DFT results

Ti<sub>4</sub>Rh<sub>5</sub>Cu (space group P4/mmm), point defect V<sub>Cu</sub><sup>×</sup>, cell size N<sub>atoms</sub> = 40
functional: r²SCAN
density of states within about 0.4 eV of the Fermi level: 0.819 states/eV per atom

Ta<sub>2</sub>Se (space group P4/nmm), point defect N<sub>Se</sub>, on 1 of 8 sublattice sites
functional: rVV10
density of states within about 0.4 eV of the Fermi level: 0.525 states/eV per atom

Ta4Mo3 (space group I4/mmm), neutral Mo vacancy (site 2 of 2), 35-atom cell
functional: GGA-PBEsol
density of states within about 0.4 eV of the Fermi level: 0.861 states/eV per atom

Pt4AuCu (space group P4/mmm)
functional: HSE
density of states within about 0.4 eV of the Fermi level: 0.759 states/eV per atom

FeAl6 (space group Cmcm)
functional: BEEF-vdW
density of states within about 0.4 eV of the Fermi level: 0.336 states/eV per atom

tetragonal MnInCu2Se4 (space group I-42m, tetragonal)
functional: r²SCAN
density of states within about 0.4 eV of the Fermi level: 0.397 states/eV per atom
spin polarisation near the Fermi level: 60.11 %
largest spin moment on one atom: 4.236 μB

Sr4Mg3Al (space group P4/mmm), neutral Sr-on-Mg antisite (8-fold site), 32-atom cell
functional: r2SCAN+SOC
density of states within about 0.4 eV of the Fermi level: 0.761 states/eV per atom

YIrAsO (space group P4/nmm), point defect Sn<sub>Ir</sub>, on 1 of 8 sublattice sites
functional: r2SCAN+D3(BJ)-ATM+SOC
density of states within about 0.4 eV of the Fermi level: 0.255 states/eV per atom

Mo<sub>4</sub>Cr (space group I4/m), point defect Mo<sub>Cr</sub><sup>×</sup>, cell size N<sub>atoms</sub> = 25
functional: r²SCAN
density of states within about 0.4 eV of the Fermi level: 0.644 states/eV per atom

Sb<sub>10</sub>Se<sub>3</sub> (space group R-3m), point defect S<sub>Se</sub> (6-fold site), on 1 of 12 sublattice sites
functional: HSE06+D3(BJ)
density of states within about 0.4 eV of the Fermi level: 0.104 states/eV per atom

ZrSnSe<sub>4</sub>, point defect Ga<sub>Sn</sub> in a sheet, 25% Ga doping
functional: r²SCAN
density of states within about 0.4 eV of the Fermi level: 0.371 states/eV per atom

Nb<sub>2</sub>Mo<sub>3</sub>S<sub>7</sub>Se<sub>3</sub> (space group Cm)
functional: rVV10
density of states within about 0.4 eV of the Fermi level: 0.297 states/eV per atom

Sc4ZnC2Bi (space group P-6m2)
functional: r2SCAN+SOC
density of states within about 0.4 eV of the Fermi level: 0.527 states/eV per atom

NbWS3Se (space group Pm), neutral W vacancy, 36-atom cell
functional: r2SCAN+D3(BJ)+SOC
density of states within about 0.4 eV of the Fermi level: 0.472 states/eV per atom

Mg<sub>6</sub>Si<sub>2</sub>N (space group Fm-3m), point defect Cd<sub>Mg</sub>, on 1 of 48 sublattice sites
functional: r²SCAN
density of states within about 0.4 eV of the Fermi level: 0.339 states/eV per atom

zirconium disilicide (space group C2/c), point defect Zn<sub>Si</sub> (next to 2 Si and 6 Zr), on 1 of 20 sublattice sites
functional: r²SCAN
density of states within about 0.4 eV of the Fermi level: 0.196 states/eV per atom

LaAg<sub>4</sub>Sn (space group F-43m), point defect Pb<sub>Sn</sub>, 25% Pb doping
functional: PBEsol+D3
density of states within about 0.4 eV of the Fermi level: 0.468 states/eV per atom

Sn<sub>3</sub>Si<sub>2</sub> (space group Imma), point defect V<sub>Si</sub><sup>×</sup> (site 1 of 2), cell size N<sub>atoms</sub> = 30
functional: r2SCAN+rVV10
remark: doubtful: a label or description may not fit the structure that was computed
density of states within about 0.4 eV of the Fermi level: 0.209 states/eV per atom

TiHf2NbO8 (space group P1), neutral O vacancy (site 4 of 4), 36-atom cell
functional: r²SCAN
density of states within about 0.4 eV of the Fermi level: 0.255 states/eV per atom
spin polarisation near the Fermi level: 77.60 %
net spin moment of the cell: 2.983 μB
largest spin moment on one atom: 0.524 μB

NbVSb4 (space group Cm), W substituting for Nb, 1 in 6
functional: AM05
density of states within about 0.4 eV of the Fermi level: 0.415 states/eV per atom

TiV<sub>2</sub>MoN<sub>4</sub> (space group P3m1)
functional: r²SCAN
density of states within about 0.4 eV of the Fermi level: 0.407 states/eV per atom

Mo<sub>3</sub>Pd<sub>2</sub>N (space group P4<sub>1</sub>32), point defect S<sub>N</sub>, on 1 of 4 sublattice sites
functional: r2SCAN+D3(BJ)
density of states within about 0.4 eV of the Fermi level: 0.529 states/eV per atom

Sr3Ru4Sn4 (space group I-43m)
functional: HSE
density of states within about 0.4 eV of the Fermi level: 0.510 states/eV per atom
shear modulus (Hill average): 40.93 GPa
Young's modulus (Hill average): 106.7 GPa
elastic constant C11: 138.6 GPa
elastic constant C12: 66.40 GPa
elastic constant C44: 44.51 GPa

Lu<sub>2</sub>Cu<sub>2</sub>Co<sub>2</sub>As<sub>3</sub>P (space group C2)
functional: GGA-PBEsol
density of states within about 0.4 eV of the Fermi level: 0.421 states/eV per atom